DFT results

Calculations on a sheet of ordered Sn0.5Ge0.5S0.25Se0.75 in Pm (2-layer stack) with rev-vdW-DF2 yield an electron effective mass m* of 0.25 m_e.
Calculations on GeSb2Se4 in R3m with rev-vdW-DF2 (remark: doubtful: the gap is so narrow that the bands may be inverted) yield an electron effective mass m* of 0.15 m_e.
With rev-vdW-DF2, we obtain for PbSnO2Cl2 in Pc an electron effective mass m* of 0.87 m_e.
With r2SCAN+D3(BJ), we obtain for a sheet of Janus SnSSe (5-layer stack) an electron effective mass m* of 0.35 m_e.
With PBEsol, we obtain for ordered SnSe1.75S0.25 in P1 an electron effective mass m* of 0.17 m_e.
With PBE, we obtain for GeHf3Si2N8 in Pm an electron effective mass m* of 0.43 m_e.
With r2SCAN, we obtain for Mg2Zn2Si4P5N3 in P1 an electron effective mass m* of 0.30 m_e.
Calculations on ordered Sn0.125Ge0.125Si0.75O2 in C2 with PBEsol yield an electron effective mass m* of 0.86 m_e.
With PBE, we obtain for HfSnGeSi3N8 in Pm an electron effective mass m* of 0.36 m_e.
With LDA (VWN), we obtain for a sheet of ordered InTe0.5Se0.5 in R3m (2-layer stack) an electron effective mass m* of 0.13 m_e.
Calculations on Bi3SbTe6 in Cm with r2SCAN+D4 yield an electron effective mass m* of 0.10 m_e.
With LDA, we obtain for α-germanium nitride an electron effective mass m* of 0.28 m_e.
Calculations on a sheet of Sn3SSe5 in Cm (2-layer stack) with PBE+D3(BJ) (remark: doubtful) yield an electron effective mass m* of 0.32 m_e.
With PBEsol, we obtain for ordered RbH2Zn0.5Cd0.5OI3 in P1 an electron effective mass m* of 0.31 m_e.
With r2SCAN, we obtain for Hf2ZrS4Se2 in C2/m (remark: doubtful) an electron effective mass m* of 0.61 m_e.
With revPBE, we obtain for CdInGaSe4 in I-4 an electron effective mass m* of 0.14 m_e.